Simulation summary

According to r2SCAN+rVV10, Cl-adsorbed Ir(111) (θ = 5.2 Cl/nm², initially adsorbate-free surface) (0.76 nm^2 surface supercell) (remark: from a provisional projection) has a mean ICOHP of the intact Ir–Ir back bonds before modification, for surface Ir bonded to 1 Cl of the added atoms of -1.53 eV and a final-state average ICOHP of the unbroken back bonds to Ir of surface Ir atoms having 1 added Cl neighbors of -1.47 eV.